First-principles data

Formula  Symmetry  Functional  Result
Au2SbF8  C2/m  r2SCAN+rVV10  mean phonon frequency 268 cm-1; Debye temperature of the mean phonon frequency 514 K; widest phonon gap 246 cm-1; zero point energy 49.9 meV/atom; isochoric specific heat at 298 K 0.343 J/(g K)
LiGeBO4  I-4  r²SCAN  mean phonon frequency (Li) 392 cm-1; mean phonon frequency (Ge) 304 cm-1; mean phonon frequency (B) 839 cm-1; mean phonon frequency (O) 544 cm-1
B1 RbCl  -  r2SCAN+rVV10  mean phonon frequency (Rb) 76 cm-1; mean phonon frequency (Cl) 119 cm-1
ZrRhSb  F-43m  r²SCAN  mean phonon frequency (Zr) 180 cm-1; mean phonon frequency (Rh) 165 cm-1; mean phonon frequency (Sb) 150 cm-1
KSbCl6  C2/c  r2SCAN+rVV10  mean phonon frequency (K) 103 cm-1; mean phonon frequency (Sb) 174 cm-1; mean phonon frequency (Cl) 174 cm-1
pyrite-type PdN2  Pa-3  r²SCAN  mean phonon frequency 421 cm-1; Debye temperature of the mean phonon frequency 807 K; widest phonon gap 869 cm-1; zero point energy 78.3 meV/atom; isochoric specific heat at 298 K 0.414 J/(g K)
ScMnZnS4  Imma  r²SCAN  mean phonon frequency (Zn) 139 cm-1; mean phonon frequency (Mn) 179 cm-1; mean phonon frequency (Sc) 207 cm-1; mean phonon frequency (S) 235 cm-1
AlAsO4  Cmmm  r²SCAN  mean phonon frequency (Al) 425 cm-1; mean phonon frequency (As) 324 cm-1; mean phonon frequency (O) 547 cm-1